First-principles data

[r2SCAN0] silver zinc fluoride (AgZn2F5) (space group Cmcm, no. 63): net magnetic moment = 0.00 μB/atom
[anisotropic Eliashberg theory in r2SCAN] Cu2TeBr (space group I-42d, no. 122): superconducting temperature by anisotropic Eliashberg theory in r2SCAN = 3.7 K
[r2SCAN+rVV10] copper arsenide (Cu8As) (space group I4/mmm, no. 139): net magnetic moment = 0.00 μB/atom
[r2SCAN+rVV10] silver bromide (Ag2Br3) (space group R-3c, no. 167): volume = 25.8 Å³/atom
[Meep, on r2SCAN with the gap of HSE06] double perovskite Ba2ScSbO6: efficiency of a flat lens's zone at 365 nm = 57.6 %
[time-dependent r2SCAN] GdMoO4Br (space group P-1): main peak of electron energy loss by TDDFT = 18.4 eV
[r2SCAN+rVV10] La2GeCl2 (space group P-3m1, no. 164): volume = 28.8 Å³/atom
[AMSET (on HSE06's bands)] BGO (Bi4Ge3O12), wavelength: 248, thickness: 2000, diameter: 80, bias: 5, gap: HSE06, bands: hse06: mobility of electrons in the photodiode = 10.3 cm²/(V s), mobility of holes in the photodiode = 3.7 cm²/(V s)
[r2SCAN, for the best-conducting or the mean polarisation] intermetallic CaHg2Bi (space group I4/mmm, no. 139) (remark: above a zero of ε1 at 1.36 eV that is too damped to count): energy of the lowest plasmon for the best-conducting or the mean polarisation = 7.10 eV
[r2SCANh] Mg2Si2As3P (space group C2) (remark: without LO-TO splitting): highest zone-center phonon frequency = 461 cm-1
[Boltzmann equation in r2SCAN] Ag3ScCl6 (space group R-3): mean width of the phonons, as a share of their frequency, at 300 K by the Boltzmann equation in r2SCAN = 25.70 %
[r2SCAN meta-GGA] intermetallic PrTl2 (space group Cmmm, no. 65) (remark: 4f moments left out): net magnetic moment = 0.00 μB/atom
[DD-r2SCANH with spin-orbit coupling] Zn2InSbO6 (space group R3, no. 146): computed band gap = 4.07 eV
[DFT (PBEsol)] SrSb3O6 (space group R-3, no. 148): volume = 14.8 Å³/atom
[r2SCAN+U] Gd2Mo3O12 (space group C2/c): lowest optical vibration at Γ = 48 cm⁻¹
[DFT (PBEsol)] intermetallic Ca3Au2Bi2 (061) surface (space group Cmmm, no. 65): work function = 3.55 eV
[r2SCAN+rVV10] intermetallic MgPd2Pt5 (space group I4/mmm, no. 139): volume = 14.9 Å³/atom
[r2SCAN+rVV10] intermetallic Fe2Zn3 (space group I4/mmm, no. 139): density = 7.90 g/cm³, energy above competing phases = 41 meV/atom, cohesive energy = 2.95 eV/atom, states at Fermi level = 0.45 per eV per atom
[r2SCAN, from the Fermi surface] intermetallic Fe6Ga2Al (space group C2/m, no. 12): mean plasma frequency = 5.23 eV
[HSE06, with r2SCAN's spin-orbit correction] Hg3ZrTe2Cl6 (space group P21/c, no. 14): computed band gap in the photodiode = 3.62 eV
[Boltzmann equation in PET-OMat, on a structure that the potential relaxed and DFT didn't] Li3Ni2SbO6 (space group C2/m, no. 12), temperature: 300: share of the lattice thermal conductivity that is tunnelling between modes at 300 K by the Boltzmann equation in a learned potential = 16.52 %, share of the heat-carrying phonons' scattering that is by four-phonon collisions at 300 K by the Boltzmann equation in a learned potential = 22.5 %, free path beyond which half of the heat is carried at 300 K by the Boltzmann equation in a learned potential = 13.8 nm, lattice thermal conductivity along a at 300 K by the Boltzmann equation in a learned potential = 4.25 W/(m K), lattice thermal conductivity along b at 300 K by the Boltzmann equation in a learned potential = 4.21 W/(m K), lattice thermal conductivity along c at 300 K by the Boltzmann equation in a learned potential = 2.35 W/(m K)
[vdW-DF-cx] calcium silicide (Ca5Si7) (space group Cmcm, no. 63): net magnetic moment = 0.00 μB/atom
[r2SCAN meta-GGA] Cu3Au-type VPt3: net magnetic moment = 0.35 μB/atom; vs observed: saturation moment per atom 0.0253 μB (Cu3Au type, atomically ordered)
[r2SCAN meta-GGA] B2 TiAl (310) surface: work function = 4.01 eV